Simulation summary

L21 ScPt<sub>2</sub>In by DFT-PBEsol (remark: without LO-TO splitting) -> highest optical phonon frequency at Γ 221 cm^-1
InGaNAs (Pmm2, orthorhombic) by MACE-MPA-0 (machine-learned potential) (remark: doubtful: it relaxed to a cell whose proportions differ from the given one's by over 8%) -> V/N 19.0 Å³ per atom
Pt, biaxial ε<sub>∥</sub> = -1.5%, (001) plane by DFT-PBEsol -> phonon-limited in-plane resistivity ρ<sub>ab</sub> at room temperature 7.866 uOhm cm, c-axis electron-phonon resistivity at room temperature 7.652 uOhm cm, EPC constant λ 0.537, 300 K electron mean free path 6.072 nm; vs observed: unstrained Pt (Fm-3m): resistivity = 9.8 μΩ cm (annealed), electron–phonon coupling constant = 0.6 (empirical, from tunnelling, Tc and specific heat); unstrained Pt (fcc, Fm-3m): resistivity = 11 μΩ cm (293 K)
inverse perovskite LiBaF<sub>3</sub> by HSE06@PBE -> calculated minimum direct energy gap 8.896 eV; vs observed: band gap = 9.8 eV